{"compound": "trigonal GaIn7Se4S4", "space_group": "P3m1", "system": "at 1 GPa", "method": "HSE06+D3", "volume [Å³/atom]": 26.8}